bare Cu(111), reaction [C2H5O]* + Hf(NMe2)4 → NMe2* + [C2H5O]Hf(NMe2)3 (Hf(NMe2)4 = tetrakis(dimethylamido)hafnium) at a full inhibitor layer of ethanol (bound by EtOH → C2H5O* + ½ H2; 4.7 per nm²), less one molecule per cell,, 1.48 nm² cell
functional: rev-vdW-DF2//r2SCAN+rVV10
remark: not checked against measurements; from a constrained structure, not a true saddle; the top may be a constrained point on the way into the layer
transition-state energy (relative to the separated reactants): -0.05 eV
activation barrier (from the adsorbed state): 0.53 eV

gas-phase dissociation SnH2(NH3)⁺ → SnH2⁺ (as loosely held pieces) + NH3
functional: ωB97M-V//ωB97X-D3(BJ)
remark: not checked against measurements
dissociation energy at 0 K: 1.23 eV

rutile GeO2 in P42/mnm, vacancy of Ge, charge 0, spin 1, about Cs symmetry
functional: PBEsol on HSE06 geometries
remark: such values missed their lab check; a lower, rearranged state exists; the state is in doubt; the ground state is unsure; not corrected for spin contamination; values under 150 MHz may be the supercell's
zero-field splitting D (spin-spin part only): 43170 MHz
size of the zero-field splitting E (spin-spin part only): 20 MHz

a single Co adatom on one layer of pseudomorphic Pt on Ru(0001)
functional: transition-state theory on PBEsol with r2SCAN+rVV10's prefactor
remark: not checked against measurements; the added element's arrangement is assumed; only a scale, as the barrier is under 3 kT
rate per path of hopping in the easiest direction (250 °C): 2.1e+11 s⁻¹
rate per path of hopping in the easiest direction (400 °C): 3.6e+11 s⁻¹

a-HfO$_2$/a-SiO$_2$ stack, O atom (bonded to 1 H at 0.97 Å and 3 Hf at 2.15 to 2.33 Å; bonded to the added H; 4.4 Å into the amorphous HfO2 from the interface) at interstitial H (charge +1; 4.6 Å into the amorphous HfO2 from the interface) in a stack
functional: r2SCAN ΔSCF on HSE06 geometries
remark: atoms' shifts narrowly missed their lab check; one small model of the interface
core-level O 1s binding-energy shift (relative to the mean line inside the amorphous HfO2 without the defect): 2.05 eV

CsCl-structured RuAl(110) dosed with 4.0 O atoms per nm² at random positions and annealed, ensemble average over 2 supercells, each 101 Å² in surface area
functional: r2SCAN meta-GGA
mean Al-O bond length between added atoms and the substrate: 1.81 Å
mean Ru-O bond length between added atoms and the substrate: 2.08 Å

an isolated pair of neutral Cl and Hg atoms, lowest electronic state found, relative to the separate atoms
functional: scalar-relativistic ωB97M-V
remark: not checked against measurements
interaction energy (0.3 Å apart): 7932.8 eV
interaction energy (0.35 Å apart): 5347.1 eV
interaction energy (0.4 Å apart): 3715.5 eV
interaction energy (0.45 Å apart): 2637.9 eV
interaction energy (0.5 Å apart): 1917.3 eV
interaction energy (0.6 Å apart): 1082.6 eV

cyclo-CH$_2$CH$_2$CH$_2$CH$_2$CH$_2$CH$_2$CHCH_ads at the Rh(211) surface
functional: rev-vdW-DF2
shortest bond from adsorbate C to surface Rh: 2.12 Å
longest C-C bond length within the adsorbate: 1.54 Å

gas-phase DEA reaction TiO(OH) + e⁻ → Ti(OH)⁻ + O
functional: ωB97M-V//ωB97X-D3(BJ)
remark: not checked against measurements
thermochemical threshold energy at 0 K: 6.02 eV

surface reaction Co(C$_2$H$_5$)Cl(ads) + H(ads) → CoCl(ads) + C$_2$H$_6$(ads) on Al/Co-terminated CoAl(110)
functional: r2SCAN+rVV10//rev-vdW-DF2
remark: the same calculation in rev-vdW-DF2 missed its lab check; the energy of spin polarization is rev-vdW-DF2's; the program warned about an electronic state; only an estimate, as no saddle converged; the slab's lower magnetic state isn't used
activation barrier from the separately adsorbed reactants: 0.47 eV

gaseous Al(NMe3), name: (trimethylamine)aluminium
functional: binary-encounter-Bethe (BEB) theory on Hartree-Fock orbitals with an ωB97M-V threshold
remark: not checked against measurements
peak total electron-impact ionization cross section: 15.9 Å²
electron energy at the peak of the ionization cross section: 57 eV

lone Nb atom on a free-standing graphene membrane with a divacancy, 4 of its perimeter carbon atoms being replaced by N
functional: HSE06+rVV10 on r2SCAN+rVV10 geometries
remark: not checked against measurements; leaving the opening costs more
barrier to pass through the sheet from where it lands: 0.86 eV

the gas-phase reaction HCl + cyclo[OSiH2OSiH2OSiH2] → HOSiH2OSiH2OSiH2Cl, second reactant: a molecular model of a siloxane ring of three Si; surface modeled: silica
functional: r2SCAN-D4//ωB97X-D3(BJ)
remark: not checked against measurements; part of the path wasn't followed, so the barrier may be higher
activation enthalpy at 298 K (from separated reactants, singlet path): 73.6 kJ/mol

a-InGaZnO (In:Ga:Zn = 1:1:2), O atom (bonded to 2 In and 1 Zn at 1.92 to 2.08 Å), sample 3, generated by quenching, no defect introduced
functional: LAK on r2SCAN geometries
remark: such values missed their lab check; a learned potential made the glass
quadrupole coupling C_Q of ¹⁷O: 4.32 MHz

SiC in F-43m, Se on Si's site at the extrinsic stacking fault on (111), charge 0
functional: r2SCAN meta-GGA
remark: not checked against measurements; the charge may not stay on the guest; a lower structure may be missing
segregation energy (on the site nearest the fault plane, negative if bound): -0.081 eV
change in the fault energy per 1% of sites (estimated for a dilute random solution): 5.5 mJ/m²

SiO$_2$-covered Si(001), Si atom (bonded to 1 Cl at 2.06 Å and 3 Si at 2.32 to 2.41 Å; bonded to the added Cl; 0.8 Å into the Si from the interface) at a Si dangling bond (backed by three Si, a model of the Pb1 centre) with added Cl (charge 0; at the interface) in a stack
functional: HSE06 ΔSCF
remark: atoms' shifts narrowly missed their lab check; one small model of the interface; the frozen core made Si's shifts 12% too large in test molecules
core-level Si 2p binding-energy shift (relative to the same atom without the defect): 0.70 eV